1. ZnBeTe₂ (Pmc2₁), at 600 K: r²SCAN+rVV10 frequency below which heat is carried in 100 nm grains (50%) 61 cm-1, frequency below which heat is carried in 100 nm grains (90%) 112 cm-1
2. ZnCN₂ (R-3m): r2SCAN meta-GGA mean on site force constant (Zn) 101 N/m, mean on site force constant (C) 872 N/m, mean on site force constant (N) 492 N/m
3. Sr₄CoSbO₈ (Cmmm), at 300 K: r²SCAN+U frequency below which heat is carried (50%) 103 cm-1, frequency below which heat is carried (90%) 345 cm-1
4. CaMg₂BiP (P3m1): r2SCAN meta-GGA refractive indices for light polarised (across c) 2.968, refractive indices for light polarised (along c) 3.010
5. LaInGeS₄ (P2₁), hole-type charge carriers: r²SCAN+SOC Seebeck coefficient at 600 K (doping 1e+18 per cm³) 627 μV/K, Seebeck coefficient at 600 K (doping 1e+19 per cm³) 429 μV/K, Seebeck coefficient at 600 K (doping 1e+20 per cm³) 235 μV/K, Seebeck coefficient at 600 K (doping 1e+21 per cm³) 76 μV/K
6. K₃LiSi₄ (Pnma): r2SCAN meta-GGA highest phonon frequency 499 cm-1, highest longitudinal phonon frequency at gamma 498 cm-1, mean phonon frequency 193 cm-1, Debye temperature of the mean phonon frequency 371 K, widest phonon gap 79 cm-1, zero point energy 36.0 meV/atom
7. Ca₅Te₄Se (Immm): r²SCAN+SOC undoped conductivity over relaxation time (a, 900 K) 0.00022 ×10¹⁸ per Ω m s, undoped conductivity over relaxation time (b, 900 K) 0.00021 ×10¹⁸ per Ω m s, undoped conductivity over relaxation time (c, 900 K) 0.00017 ×10¹⁸ per Ω m s
8. LaAgMo₂O₈ (I-4), hole-type charge carriers: r²SCAN+SOC (remark: The holes are so heavy that they may hop rather than move in bands, which the calculation assumes) Seebeck coefficient at 900 K (doping 1e+18 per cm³) 859 μV/K, Seebeck coefficient at 900 K (doping 1e+19 per cm³) 661 μV/K, Seebeck coefficient at 900 K (doping 1e+20 per cm³) 463 μV/K, Seebeck coefficient at 900 K (doping 1e+21 per cm³) 265 μV/K
9. SrGa₄ (I4/mmm): r2SCAN meta-GGA highest phonon energy 29 meV
10. NiMnSe₂ (P-3m1): r2SCAN meta-GGA energy above hull 12 meV/atom, cohesive energy 3.87 eV/atom, density 6.33 g/cm³
11. InSeS (P21/c), holes: r²SCAN+SOC Seebeck coefficient at 900 K (doping 1e+18 per cm³) 736 μV/K, Seebeck coefficient at 900 K (doping 1e+19 per cm³) 538 μV/K, Seebeck coefficient at 900 K (doping 1e+20 per cm³) 342 μV/K, Seebeck coefficient at 900 K (doping 1e+21 per cm³) 161 μV/K
12. Sr₃In(BO₃)₃ (R-3), n-type carriers: HSE06+SOC Seebeck coefficient at 300 K (doping 1e+18 per cm³) -423 μV/K, Seebeck coefficient at 300 K (doping 1e+19 per cm³) -231 μV/K, Seebeck coefficient at 300 K (doping 1e+20 per cm³) -79 μV/K
13. SrPtIrO₆ (P312): r2SCAN meta-GGA mean on site force constant (Sr) 91 N/m, mean on site force constant (Pt) 654 N/m, mean on site force constant (Ir) 714 N/m, mean on site force constant (O) 227 N/m
14. Nd₃ReO₇ (Cmcm): HSE06 hybrid DFT electronic permittivity 4.72, refractive index 2.17, birefringence 0.069, reflectance below the gap 0.137, electronic polarisability 20.4 Å³ per formula unit
15. HoNiC₂ (Amm2): r2SCAN meta-GGA mean on site force constant (Ho) 150 N/m, mean on site force constant (Ni) 239 N/m, mean on site force constant (C) 343 N/m
16. Ge(SeO₃)₂ (Pa-3): r2SCAN meta-GGA mean linear thermal expansion (1000 K) 10.7 ppm/K, mean linear thermal expansion (1300 K) 10.9 ppm/K